DFT results

At the DFT-r2SCAN level, tetragonal BaGa4Sb2O12 [#87] shows a hull distance of 0.0 meV/atom, an E_coh of 4.86 eV per atom, a crystal density of 6.17 g/cc and an E_form (SOC) of -2.088 eV per atom.
According to DFT-r2SCAN, monoclinic Ca3PbTi4O12 (calcium lead titanium oxide) [#6] has a mean net atomic charge of Ca from Bader analysis of 1.62 e, a mean net atomic charge of Pb from Bader analysis of 1.42 e, a mean net atomic charge of Ti from Bader analysis of 2.33 e and a mean net atomic charge of O from Bader analysis of -1.30 e.
At the r2SCAN shifted to the HSE06 gap level, CaHg(SO4)2 [P-3m1] shows a direct optical absorption onset E_onset at 1 μm⁻¹ of 4.52 eV, a calculated E_onset − Eg of 0.34 eV, a direct optical absorption onset E_onset at 10 μm⁻¹ of 5.30 eV, a 589 nm absorption coefficient due to k-conserving transitions of 0.00 per μm and a theoretical maximum power conversion efficiency of a 0.5 μm thick solar cell from direct absorption of 0.0 %.
At the DFT-HSE06 level, trigonal AlPaVO6 (aluminum protactinium vanadium oxide) [#149] shows a largest magnitude of the magnetisation integrated over one V-centred atomic sphere of 0.78 μ_B.